First-principles data

compound & symmetry & system & method & remark & result \\
\hline
KAgReBr3Cl3 & P1 & - & DFT-PBEsol & - & CBM effective mass 1.38 m₀ \\
alpha-SrTa$_2$O$_6$ & - & arsenic replacing oxygen (site 2 of 4), 1 of 24 replaced & DFT-r2SCAN & - & cell parameter a 11.28 Å; b-axis lattice constant 7.772 Å; cell parameter along the c axis 5.633 Å; mean distance between the dopant and its 2 nearest neighbours 2.507 Å; relative change in mean atomic volume 4.031 % \\
niobium germanide Nb$_3$Ge$_2$ & P4/mbm & neutral vacancy on the niobium sublattice (4-fold site), 30-atom supercell, Ge-rich conditions & MACE-MPA-0 (machine-learned potential) & - & ΔE$_f$ 1.75 eV \\
Fe-Co-Ni compound FeCo$_4$Ni$_8$ & C2/m & - & EAM (force field) & without LO-TO splitting & highest-frequency Γ mode without LO–TO splitting 309 cm⁻¹ \\
Rb2LiAlF6 & P-3m1 & - & DFT-HSE06 & - & calculated bandgap energy 9.13 eV \\
zirconium titanium selenide Zr$_2$TiSe$_6$ & P-3m1 & - & MS1 & - & calculated largest E$_g$ near the Fermi energy 0.260 eV; calculated E$_{gap}$ (HOMO-LUMO) 0.260 eV \\
lanthanum ruthenium silicide La$_2$RuSi & R3m & (11-20) surface plane, 4.2 Å thick layer & DFT-PBEsol & - & workfunction 3.35 eV \\
Rh-Pt compound RhPt$_3$ & P4/mmm & - & DFT-PBEsol & - & electronic density of states near the Fermi level (within about 0.2 eV) 1.817 states/eV per atom; mean carrier speed at the Fermi energy 3.355 10⁵ m/s \\
Ra$_2$TeF$_2$ & I4/mmm & - & r²SCAN+D3(BJ)-ATM & doubtful & hole effective mass m$_h$* harmonically averaged over directions 0.695 m₀ \\
Hf5Co2Pt & Fmmm & Ag substituting for Pt, 1 in 4 & DFT-PBEsol & - & electronic density of states near the Fermi level (within about 0.4 eV) 0.993 states/eV per atom \\
W-Cr compound WCr & Pm-3m & (110) surface plane, 8.5 Å thick layer & DFT-r2SCAN & - & workfunction 4.90 eV \\
cesium copper selenide CsCuSe & Cmcm & (100) surface plane, 10.9 Å thick layer & HISS+SOC & - & IP 3.32 eV \\
Mn$_2$FePtNi$_4$Pd$_4$ & P1 & - & DFT-PBEsol & - & electronic density of states near the Fermi level (within about 0.4 eV) 0.836 states/eV per atom; spin polarization near E$_F$ -13.85 %; largest atomic spin magnetic moment 3.632 μ_B; formation energy referenced to the Cm phases of Mn$_2$FePtNi$_8$ and Mn$_2$FePtPd$_8$ 38.92 meV atom⁻¹ \\
La-Ag-Cu compound La$_2$AgCu & Pmc2$_1$ & - & DFT-HSE06 & - & electronic density of states near the Fermi level (within about 0.2 eV) 0.516 states/eV per atom \\
NbVMo2F12 & I4/mmm & - & DFT-r2SCAN & not the ground state & cell parameter a 8.136 Å; cell parameter along the c axis 8.138 Å; average nearest-neighbor distance around Nb (CN = 6) 2.001 Å \\
iron cobalt nickel selenide FeCo$_2$NiSe$_6$ & R3 & neutral interstitial selenium, simulation box of 30 atoms & vdW-DF-C09 & - & electronic density of states near the Fermi level (within about 0.4 eV) 0.728 states/eV per atom \\
beryllium mercury telluride BeHg$_3$Te$_4$ & Amm2 & silver replacing mercury (site 2 of 2), 1 of 12 replaced & DFT-PBEsol & - & substitution energy E$_{sub}$ 0.41 eV \\
Cu$_2$HgGeSTe$_3$ & Cm & - & DFT-r2SCAN & - & cell parameter a 8.501 Å; b-axis lattice constant 8.543 Å; cell parameter along the c axis 7.133 Å; density 6.432 g cm⁻³; average distance from each atom to its closest neighbor 2.450 Å; conventional-cell β 125.7 degrees \\
Ag3Zn3In & P63/m & (0001) surface, 4.6 Å film & HSE12s & - & calculated bandgap energy 0.00 eV \\
Li$_4$Sr$_3$Ge$_2$N$_6$ & C2/m & neutral vacancy on the nitrogen sublattice (4-fold site), simulation box of 45 atoms & DSH & doubtful: the result may have an error that comes from the set-up or the analysis & largest atomic spin magnetic moment 0.069 μ_B \\
MgS$_2$C$_2$O$_6$F$_6$ & R-3 & nanosheet, 1L & SevenNet-l3i5+D3(BJ) (machine-learned potential) & - & formation energy -1.69 eV/atom \\
InAl$_5$N$_4$P$_2$ & Cm & neutral vacancy on the aluminum sublattice (site 5 of 5), vs. pure elements, 36 atoms/cell & DFT-PBEsol & - & ΔE$_f$ 2.55 eV \\
scandium zirconium nitride Sc$_3$ZrN$_4$ & Cmmm & neutral vacancy on the zirconium sublattice, vs. pure elements, 32 atoms/cell & DFT-HSE06 & doubtful: it includes the strain energy of another functional's geometry & ΔE$_f$ 5.20 eV \\
Fe-Ga-Al compound Fe$_5$GaAl$_2$ & I4/mmm & neutral vacancy on the iron sublattice (next to 4 Al, 2 Fe and 2 Ga), simulation box of 32 atoms & DFT-PBEsol & - & electronic density of states near the Fermi level (within about 0.4 eV) 1.019 states/eV per atom; spin polarization near E$_F$ -34.45 %; total spin moment m$_s$ of the cell 21.4 μ_B; largest atomic spin magnetic moment 2.322 μ_B \\